DFT results

| Formula | System | Functional | Remark | E_vac − E_CBM [eV] |
|---|---|---|---|---|
| Sb2Se2Te | sheet, under an in-plane biaxial strain of +0.75% | revPBE+SOC | doubtful | 4.8 |
| GeSb2S4 | sheet | PBEsol | doubtful | 5.0 |
| Sb2Se3 | sheet | PBE | - | 5.0 |
| HfSnS4 (hafnium tin sulfide) | sheet | RPBE | - | 6.3 |
| copper difluoride | sheet, under an in-plane biaxial strain of -1.2% | HSEsol | - | 5.2 |
| TiSnS4 | sheet | HSE06 | doubtful: the step to a band edge, which was taken from another method's bands, may not hold here | 6.1 |
| YTe2I2 | sheet | r2SCAN | - | 4.5 |
| BiSbS3 | sheet | LDA | doubtful | 5.5 |
| SnGeSb4Se8 | sheet | HSE06 | doubtful: the step to a band edge, which was taken from another method's bands, may not hold here | 5.3 |
| InGaSe2 (indium gallium selenide) | sheet | rSCAN | doubtful | 4.4 |
| TiPtS2Se2 | sheet | PBE | - | 5.1 |
| NbReS4 (niobium rhenium sulfide) | sheet, under an in-plane biaxial strain of +2.4% | PBE | - | 4.8 |
| ZrSn3S8 (zirconium tin sulfide) | sheet | PBEsol | - | 5.9 |
| BiScSeTe2 | sheet, ε = +4.8% along the shortest lattice translation, zero transverse strain | PBEsol | - | 4.9 |
| BiSb5Se9 | sheet, uniaxial strain of +0.8% in the sheet plane, transverse to the shortest primitive vector | PBEsol | - | 5.0 |
| GeTe | sheet | PBEsol | - | 3.5 |